amorphous In-Ga-Zn oxide (In:Ga:Zn = 1:1:2), O atom (bonded to 2 In and 2 Zn; 2.61 Å from the defect) at an O vacancy holding one H (charge +1; as H on metal; the missing O was bonded to 1 In and 2 Zn; nearest metals Zn at 1.9 Å, Zn at 1.9 Å, In at 2.8 Å, Ga at 3.2 Å and Ga at 3.4 Å)
functional: LAK on r2SCAN geometries
remark: such values missed their lab check; a learned potential made the glass
quadrupole coupling C_Q of ¹⁷O: 2.01 MHz

Ge(111), with one H on each top Ge atom, etch step (*Ge)GeHCl2 + H(g) → *Ge• + GeH2Cl2(g) (H• breaking the last Ge-Ge back bond), 1.25 nm² cell
functional: rev-vdW-DF2//r2SCAN+rVV10
remark: not checked against measurements; its electronic state is in doubt
reaction energy (from the separated reactants to the separated products): -1.25 eV

RhCl(PF3)2/Rh(100) adsorption system
functional: detailed balance with unit sticking on rev-vdW-DF2
remark: this method missed its lab check on binding energies; a bond is so stretched that an adsorbate may be little more than its pieces; some starts fell apart, so it may be short-lived
log10 of the desorption rate constant in s⁻¹ (200 °C): -24.0
log10 of the desorption rate constant in s⁻¹ (300 °C): -16.8
log10 of the desorption rate constant in s⁻¹ (400 °C): -11.8

Mg impurity at the bcc-Mo Σ11(113)[1-10] STGB, one solute per 0.99 nm² of boundary area
functional: GGA-PBEsol
remark: only its sign in r2SCAN was checked against measurements
Rice-Wang change in the work of separation per solute atom (negative if embrittling) (solute at its most stable site on either fracture surface): -0.92 eV

ordered Ga0.125Al0.875N (space group Cm, No. 8), interstitial Mn, ordered alloy, under the most favorable growth conditions for the defect, Δμ_Mn = -0.39 eV relative to the elemental phase
functional: r2SCAN with HSE06 band edges
remark: a lower state may be missing; not checked against measurements
formation energy with Fermi level at valence band top (charge +2): 1.09 eV
formation energy with Fermi level at valence band top (charge +1): 3.62 eV
formation energy with Fermi level at valence band top (charge 0): 7.64 eV
formation energy with Fermi level at valence band top (charge -1): 12.60 eV
formation energy with Fermi level at valence band top (charge -2): 17.73 eV
formation energy with Fermi level in mid gap: 6.23 eV

zinc-blende gallium antimonide (space group F-43m, No. 216), defect pair of the Sb vacancy and Ga-site Be, defect charge 0, Cs point symmetry
functional: r²SCAN
mean distance from Be to 3 Sb neighbours (for the defect's Be, 64-site cell, one k-point): 2.420 Å
net spin moment: 0 μB

C2H4/monoclinic HfO2(001) adsorption system, bare surface, associative (non-dissociative) adsorption at 0.95 nm⁻²
functional: r2SCAN+rVV10
remark: the surface is metastable, as it has a lower form; a bond of the surface opens
deformation energy of the surface: 1.32 eV
deformation energy of the adsorbate: 3.58 eV
interaction energy of the deformed adsorbate and surface: -6.14 eV
nonlocal dispersion term of the adsorption energy: -0.26 eV
zero-point energy change on adsorption: 0.10 eV
highest harmonic wavenumber of the adsorbate: 3081 cm-1

Se-substituted cubic BN (F-43m) ([Se] = 1.3×10²¹ cm⁻³, 1.56% of N sites), regularly spaced neutral dopants, constrained to the pristine r2SCAN cell, no SO coupling
functional: TASK on r2SCAN geometries
remark: the same calculation in HSE06 missed its lab check
optical effective mass (undoped host with as many electrons in rigid bands): 0.397 m_e
unscreened plasma energy (undoped host with as many electrons in rigid bands): 2.15 eV

amorphous Ga-Zn-O with Ga:Zn = 1:1, O atom (bonded to 1 Ga and 3 Zn; 2.69 Å from the defect) at interstitial H (charge -1; as H on metal; nearest metals Zn at 1.7 Å, Zn at 1.7 Å, Ga at 3.1 Å, Ga at 3.2 Å and Ga at 3.4 Å)
functional: HSE06 on r2SCAN geometries
remark: such values missed their lab check; a learned potential made the glass; usually not the lowest form at this charge
quadrupole coupling C_Q of ¹⁷O: 3.20 MHz

bare TiN (100) substrate, surface Ti atom (bonded to 5 N, and to C of the adsorbate; 0.1 Å above the adsorbate-free surface's top heavy atom; one of 2 alike) beside the adsorbed product of the step AlMe2* → AlMe* + Me* (earlier: AlMe3 monomer dissociates at its bond to Me), 0.86 nm⁻² coverage
functional: r2SCAN ΔSCF on r2SCAN+rVV10 geometries
remark: its lab check passed, but had no case like this; the program warned about the relaxation's electronic state; the product may have lower forms
core-level Ti 2p3/2 binding-energy shift (relative to the substrate's own line): 0.42 eV
initial-state part of the Ti 2p3/2 shift (relative to the substrate's own line): 0.33 eV
final-state (screening) part of the Ti 2p3/2 shift (relative to the substrate's own line): 0.09 eV

cubic ZnS (F-43m) doped with I on 3.12% of the S sites (8.0×10²⁰ cm⁻³), regularly spaced neutral dopants, constrained to the pristine r2SCAN cell, no SO coupling
functional: HSE06 on r2SCAN geometries
remark: not checked against measurements; the sampled k-points may miss some valleys
Fermi level above the conduction band edge: 1.029 eV

amorphous In-Zn-O with In:Zn = 1:1, O atom (bonded to 2 In and 2 Zn; 2.99 Å from the defect) at an O vacancy holding one H (charge -1; as H on metal; the missing O was bonded to 1 In and 3 Zn; nearest metals Zn at 2.2 Å, Zn at 2.2 Å, Zn at 2.2 Å, In at 2.3 Å and Zn at 2.7 Å)
functional: HSE06 on r2SCAN geometries
remark: such values missed their lab check; a learned potential made the glass; it may ionize in a larger cell; metals trap two of the electrons, and in HSE06 such forms are almost never as stable as charge +1
quadrupole coupling C_Q of ¹⁷O: 0.81 MHz

the gas-phase dissociative ionization e⁻ + ScCp2H → ScCp2⁺ + H + 2 e⁻
functional: PBE0-D3(BJ)//ωB97X-D3(BJ)
remark: not checked against measurements
thermochemical threshold energy at 0 K: 7.88 eV

m-zirconia, Zr-site Rh, charge 0, spin 1/2, about C1 symmetry, nucleus: Zr with 7 O at 2.06 to 2.28 Å, 3.41 Å from the atom with the most spin
functional: DD-PBE0 on HSE06 geometries
remark: hardly checked against measurements for such a metal; the isotropic part lacks core polarization
axial ⁹¹Zr hyperfine coupling b (A∥ = a + 2b): -0.86 MHz

Sc_Ni in NiAl(100) (Al-terminated, site depth 1.4 Å)
functional: RPBE on rescaled rev-vdW-DF2 geometries
remark: the same calculation in rev-vdW-DF2 missed its lab check on pure metals; metastable, as a structure with a displaced host atom lies lower
segregation energy (from the like site 4.3 Å deep, negative if this site is favored): -0.77 eV

reaction Ru(acac)2(CO)2(g) + 10/3 O3(g) → Ru(s) + 4 CO2(g) + 8 CO(g) + 7 H2(g), acac: acetylacetonate
functional: ωB97M-V with measured sublimation enthalpies
remark: this method missed its lab check
reaction enthalpy at 298 K: -19.92 eV

Si3Ge (P-4m2) with Tl on 2.08% of the Si sites (7.5×10²⁰ cm⁻³), ordered alloy, periodic array of neutral dopants, site beside 2 Si and 2 Ge, at the undoped r2SCAN lattice, site symmetry mm2, no spin-orbit coupling
functional: HSE06 on r2SCAN geometries
remark: this method missed its lab check; another form is close in energy, and other methods may prefer it
computed change in the band gap (undoped host with as many holes in jellium): -0.022 eV
optical effective mass (undoped host with as many holes in jellium): 0.343 m_e
unscreened plasma energy (undoped host with as many holes in jellium): 1.74 eV

loss of one H from AlH2(N(CH3)3)* to form AlH(N(CH3)3)* and H* on Al-terminated Ni2Al3(10-11)
functional: harmonic transition-state theory on r2SCAN+rVV10//rev-vdW-DF2
remark: the same calculation in rev-vdW-DF2 missed its lab check on barriers
log10 of the forward rate constant in s⁻¹ (200 °C): 9.1
log10 of the forward rate constant in s⁻¹ (300 °C): 9.8
log10 of the forward rate constant in s⁻¹ (400 °C): 10.4
log10 of the backward rate constant in s⁻¹ (300 °C, per site at unit coverages): 8.4

hydroxyl-covered wurtzite-type ZnO(0001) bearing 5.6 bridge-bonded OH groups per square nanometer, O atom (in C2H7OSn; bonded to H and Sn, and to Zn of the surface; donating an H bond to O) of the adsorbed product of the step O-SnMe3* + H2O → O-SnMe2(OH)* + CH4 (earlier: SnMe4 binds at O-H and loses Me as CH4), 0.92 nm⁻² coverage
functional: PBEsol ΔSCF on r2SCAN+rVV10 geometries
remark: not checked against measurements; the slab has an unscreened polarization field; the product may have lower forms
core-level O 1s binding-energy shift (relative to O bonded to 2 H in gaseous H2O): -5.39 eV

the gas-phase protolysis AlHF2 + H2 → AlH2F + HF
functional: ωB97X-D3(BJ)
Al-F distance (reacting bond in the first reactant): 1.65 Å
Al-F Mayer bond order (reacting bond in the first reactant): 1.11
Hirshfeld charge on the Al in the first reactant: 0.72 e
H-H distance (reacting bond in the second reactant): 0.76 Å
H-H Mayer bond order (reacting bond in the second reactant): 1.00

amorphous InGaZnO4 surface carrying 6.9 × 10¹⁴ OH/cm², band of the antisymmetric W-F stretch of F bonded to W (the higher in wavenumber of 2 such; one mode per cell) at the reacting site before the step O-WF5* + H2O → O-WF4(OH)* + HF (earlier: WF6 binds at O-H and loses F as HF), cell area 1.2 nm²
functional: GGA-PBEsol
remark: one small patch, and a learned potential made the glass
mean length of the stretching bonds: 1.912 Å

Ge/Ta(100) (single adatom)
functional: r2SCAN+rVV10
distance to the nearest Ta atom (at the easiest hop's saddle): 2.52 Å
height above the clean surface's outermost atom (at the easiest hop's saddle): 1.62 Å
Bader charge (at the easiest hop's saddle): -0.66 e
magnitude of its Hirshfeld spin moment (at the easiest hop's saddle): 0.00 μB

BN (boron nitride) (space group F-43m, No. 216), defect pair of interstitial H and the B vacancy, charge state 0, S = 1, approximately C_3v symmetry
functional: DD-PBE0 on HSE06 geometries
remark: such values missed their lab check; not corrected for spin contamination
zero-field splitting D (spin-spin part only): 3673 MHz
size of the zero-field splitting E (spin-spin part only): 0.00 MHz

Ga2O3 with an amorphous structure, O atom (bonded to 2 Ga; 2.70 Å from the defect) at an O vacancy (charge 0; the missing O was bonded to 3 Ga; nearest metals Ga at 1.6 Å, Ga at 1.6 Å, Ga at 2.7 Å, Ga at 3.1 Å and Ga at 3.6 Å)
functional: HSE06 on r2SCAN geometries
remark: such values missed their lab check; a learned potential made the glass
quadrupole coupling C_Q of ¹⁷O: -5.69 MHz

amorphous In-Ga-O with In:Ga = 2:1, O atom (bonded to 1 In and 2 Ga at 1.84 to 2.13 Å), pristine structure from quench run 5
functional: r²SCAN
remark: such values missed their lab check; a learned potential made the glass
quadrupole coupling C_Q of ¹⁷O: 5.79 MHz
field-gradient asymmetry η: 0.51

boron-doped amorphous silica (4 B per 15 Si, Si30B8O72 supercell), reaction B-O + H2 → B-H + H-O of one molecule with one B-O bond, one bond selected for low E_product, r = 1.38 Å, θ(B–O–B) = 130°, nearest neighbors of attacked B: 3 O, of leaving O: 2 B
functional: r2SCAN+rVV10
remark: the glass is a bond-switching model
zero-point correction to the energy of the molecule beside the bond before it reacts (relative to the free gas and the empty glass): 0.02 eV
zero-point correction to the transition-state energy (relative to the free gas and the empty glass): 0.12 eV
zero-point correction to the reaction energy (from the free gas and the empty glass): 0.27 eV

clean Co(0001), ordered monolayer of the phosphonic acid C10H6F17O3P (R-PO(OH)2 → RPO3H* + ½ H2, R = 1H,1H,2H,2H-perfluorodecyl), 1-molecule cell, 2.72 molecules/nm²
functional: BEEF-vdW on rev-vdW-DF2 geometries
remark: not checked against measurements
reaction energy per molecule (from the uncoated surface and the gas, negative if favourable): -1.68 eV
work function of the uncoated surface: 5.14 eV

third intermediate in the aqueous cleavage of the Si-N bond of Si(CH3)(NH2)2-NHSiH3 (a cluster model of SiCN) by HF2⁻ with NH4⁺, 3 further explicit waters, etchant at 1 mol/L, its parts already together, associative path; at this point: adduct
functional: B3LYP-D4/C-PCM
Si-N distance (bond to the leaving group): 1.838 Å

hydroxylated (101) face of α-cristobalite SiO2 with 4.9 OH nm⁻² present as single silanols, band of the Si-O stretch of OH bonded to Si (mixed with the motion of the slab's own bonds; bend of OH bonded to Si; the higher in wavenumber of 2 such; 6 modes per cell) at the reacting site before the step O-MoOCl3* + H2O → O-MoOCl2(OH)* + HCl (earlier: MoOCl4 binds at O-H and loses Cl as HCl), cell area 1.6 nm²
functional: rev-vdW-DF2
remark: such values missed their lab check in r2SCAN+rVV10
harmonic wavenumber (intensity-weighted mean): 946 cm-1

CuAl2 (copper dialuminide) (space group I4/mcm, No. 140), freestanding 1.12-nm-thick (101)-oriented thin film, 18-atomic-layer slab, Al-terminated on both sides, unrelaxed spacing of 0.34 Å to the subsurface Cu layer, ordered N adlayer of 4.3 atoms/nm² on the top surface
functional: RPBE on rescaled r2SCAN geometries
remark: this method missed its lab check on elements' work functions; partly reconstructed from the ideal cut
work function (mean of the top and bottom faces): 4.27 eV

amorphous In-Ga-Zn oxide (In:Ga:Zn = 1:3:6), O atom (neighbours Ga at 1.84 Å (which has 4 O), Zn at 1.93 Å (4 O), In at 2.21 Å (6 O); 3.0 Å from the defect) at an O vacancy (charge +2; the missing O was bonded to 1 Ga and 3 Zn; nearest metals Zn at 2.0 Å, Zn at 2.0 Å, Ga at 2.2 Å, Zn at 2.8 Å and Ga at 3.0 Å), 1 eV broadening, energy scale calibrated to ZnO's measured peak
functional: r2SCAN with half a core hole
remark: not checked against measurements; a learned potential made the glass; includes a lasting rearrangement of the glass
peak cross-section of the O K-edge absorption (1st of 3 peaks): 0.94 Mb
peak cross-section of the O K-edge absorption (2nd of 3 peaks): 1.02 Mb
peak cross-section of the O K-edge absorption (3rd of 3 peaks): 0.54 Mb

corundum (alumina), Al-site Sc, -1 charge state with 1 unpaired e⁻
functional: r²SCAN
displacement of Sc from the lattice site: 0.17 Å